DFT results

r2SCAN+rVV10 with HSE06 band edges run on tetragonal GeO2(110)/CdZnTe2(100) [zincblende (110)] heterojunction finished: VBO (GeO2 − CdZnTe2) = -2.73 eV, CBO (GeO2 − CdZnTe2) = -0.51 eV
r2SCAN+rVV10 with HSE06 band edges run on Pnma BaCu2S2(101) on Fd-3m Ge(111) finished: VBO (BaCu2S2 − Ge) = -1.02 eV, CBO (BaCu2S2 − Ge) = 0.34 eV
r2SCAN+rVV10 with HSE06 band edges run on MgTe2(100)/OsSb2(101) heterojunction finished: VBO (MgTe2 − OsSb2) = -0.49 eV, CBO (MgTe2 − OsSb2) = 0.37 eV
r2SCAN+rVV10 with HSE06 band edges run on PbSe(110)/InP(110) heterojunction finished: VBO (PbSe − InP) = 0.39 eV
r2SCAN+rVV10 with HSE06 band edges run on Fddd InOF(100) on Cmcm Ca3VN3(001) finished: VBO (InOF − Ca3VN3) = -3.24 eV, CBO (InOF − Ca3VN3) = -2.00 eV
r2SCAN+rVV10 with HSE06 band edges run on InP(110)/LaScO3(001) heterojunction finished: VBO (InP − LaScO3) = 2.34 eV, CBO (InP − LaScO3) = -2.11 eV
r2SCAN+rVV10 with HSE06 band edges run on Pr2O2Te(101)/YCuO2(10-10) heterojunction (remark: 4f levels left out) finished: VBO (Pr2O2Te − YCuO2) = 0.91 eV, CBO (Pr2O2Te − YCuO2) = -0.77 eV
r2SCAN+rVV10 with HSE06 band edges run on AlAs(110)/Ca4Bi2O(001) heterojunction finished: VBO (AlAs − Ca4Bi2O) = -1.37 eV, CBO (AlAs − Ca4Bi2O) = -0.32 eV